Computed values

O segregated at the Σ9 (221)[1-10] symmetric tilt grain boundary in bcc W, one solute atom per 0.90 nm²
functional: r²SCAN
remark: only its sign was checked against measurements
Rice-Wang change in cleavage work per impurity atom (negative when embrittling), impurity left in place on cleavage: -1.51 eV
change in work of separation per area, solute retained at the site exposed by cleavage: -0.27 J m⁻²

Si-site Co at the Σ11 symmetric tilt grain boundary with (113) boundary plane and [1-10] tilt axis in fluorite NiSi2, one solute atom per 0.72 nm²
functional: r²SCAN
remark: not checked against measurements; the cut leaves faces that lie above the crystal's plain ones
Rice-Wang change in cleavage work per impurity atom (negative when embrittling), impurity left in place on cleavage: 1.65 eV
change in work of separation per area, solute retained at the site exposed by cleavage: 0.37 J m⁻²
FS segregation energy of the solute from a substitutional site in bulk NiSi2, solute remaining at the site exposed by cleavage (negative = bound): 1.29 eV

silicon impurity at the asymmetric Σ9 CSL boundary on (111)/(-1-15), tilted about [1-10], in fcc Cu, one solute atom per 1.00 nm²
functional: RPBE
remark: only its sign in r2SCAN was checked against measurements
Rice-Wang change in work of separation per solute atom, solute at its most stable site on either fracture surface (negative if embrittling): -0.09 eV

Ag impurity at the Σ7 (321)[-111] symmetric tilt grain boundary of face-centered cubic Ir, one solute atom per 0.83 nm²
functional: RPBE
remark: only its sign in r2SCAN was checked against measurements
Rice-Wang change in cleavage work per impurity atom (negative when embrittling), impurity left in place on cleavage: -1.17 eV

Pd located at the Σ7 (321)[-111] symmetrical tilt grain boundary in body-centred cubic Mo, one solute atom per 0.93 nm²
functional: PBEsol
remark: only its sign in r2SCAN was checked against measurements
Rice-Wang change in work of separation per solute atom, solute at its most stable site on either fracture surface (negative if embrittling): -0.55 eV

Ti at the Σ11 (332)[1-10] symmetric tilt grain boundary in fcc Al, one solute atom per 1.12 nm²
functional: r²SCAN
remark: only its sign was checked against measurements; may depend on the cell's size
Rice-Wang change in work of separation per solute atom, solute at its most stable site on either fracture surface (negative if embrittling): 0.13 eV
change in work of separation per area, solute in the most favourable surface site on either side of the fracture: 0.02 J m⁻²

Hf segregant at the Ta-terminated Mo(110)/WC-type TaN(0001) coincidence interface, one solute atom per 1.05 nm², matched at 15:14 surface cells, rotated by 0.4°, TaN strained by 1.4% and -0.7%
functional: r²SCAN
remark: this method missed its lab check; an idealized interface, with no sites tried inside the TaN; the host has moments that may be an artifact
effect of solute on work of separation, per solute atom, Rice-Wang (positive = cohesion-enhancing, negative = embrittling), TaN-side fracture surface carrying the solute: 0.47 eV
segregation-induced change in W_sep per unit area (solute staying on the TaN fracture surface): 0.07 J m⁻²

interstitial fluorine (F) at the coincident interface between bilayer graphene and NiAl(110), one solute atom per 1.04 nm², matched at 9:20 surface cells, rotated by 30°, graphene strained by 0.8% and -1.2%
functional: RPBE+D4
remark: the same calculation in r2SCAN missed its lab check; an idealized interface, with no sites tried inside the graphene
effect of solute on work of separation, per solute atom, Rice-Wang (positive = cohesion-enhancing, negative = embrittling), NiAl-side fracture surface carrying the solute: -0.42 eV

Sn-doped (11-24)[1-100] symmetric tilt GB in hcp Ru, one solute atom per 0.65 nm²
functional: PBEsol
remark: only its sign in r2SCAN was checked against measurements
Rice-Wang change in work of separation per solute atom, solute at its most stable site on either fracture surface (negative if embrittling): -2.20 eV

N at the Σ5 (001) twist grain boundary in fcc Rh, one solute atom per 0.72 nm²
functional: r²SCAN
remark: only its sign was checked against measurements
Rice-Wang change in work of separation per solute atom, solute at its most stable site on either fracture surface (negative if embrittling): -1.33 eV
change in work of separation per area, solute in the most favourable surface site on either side of the fracture: -0.30 J m⁻²

Zn at the Mo(110)/β-Si3N4(0001) coincidence interface, one solute atom per 1.05 nm², matched at 15:2 surface cells, rotated by 19.5°, Si3N4 strained by 3.6% and 1.5%
functional: RPBE
remark: the same calculation in r2SCAN missed its lab check; an idealized interface, with no sites tried inside the Si3N4; the fracture surfaces are metastable
effect of solute on work of separation, per solute atom, Rice-Wang (positive = cohesion-enhancing, negative = embrittling), Mo-side fracture surface carrying the solute: -0.37 eV

W-for-Ni substitution at the Σ9 (221)[1-10] STGB of CsCl-type NiAl, one solute atom per 0.74 nm²
functional: RPBE
remark: not checked against measurements; the cut leaves faces that lie above the crystal's plain ones
Rice-Wang change in work of separation per solute atom, solute at its most stable site on either fracture surface (negative if embrittling): 0.19 eV

In substituting for Cu at the Σ5 (310)[001] symmetric tilt grain boundary in θ-CuAl2, one solute atom per 0.91 nm²
functional: RPBE
remark: not checked against measurements
Rice-Wang change in work of separation per solute atom, solute at its most stable site on either fracture surface (negative if embrittling): -1.83 eV

Σ3 (111)[1-10] symmetric tilt CSL boundary in CsCl-type RhAl with Rh substituted by Nb, one solute atom per 0.61 nm²
functional: RPBE
remark: not checked against measurements; the fracture surfaces are metastable
Rice-Wang change in work of separation per solute atom, solute at its most stable site on either fracture surface (negative if embrittling): -0.12 eV

Sc-site Ru at the Σ11 (113) symmetric grain boundary ([1-10] tilt axis) of L12-type Al3Sc, one solute atom per 1.11 nm²
functional: PBEsol
remark: not checked against measurements
Rice-Wang change in work of separation per solute atom, solute at its most stable site on either fracture surface (negative if embrittling): -0.04 eV

interstitial B at the coincidence interface of tetragonal MoSi2(110) with TiN(001), one solute atom per 1.06 nm², matched at 6:12 surface cells, rotated by 1.7°, TiN strained by 2.7% and -3.8%
functional: r²SCAN
remark: this method missed its lab check; an idealized interface, with no sites tried inside the TiN
effect of solute on work of separation, per solute atom, Rice-Wang (positive = cohesion-enhancing, negative = embrittling), TiN-side fracture surface carrying the solute: 2.33 eV
segregation-induced change in W_sep per unit area (solute staying on the TiN fracture surface): 0.35 J m⁻²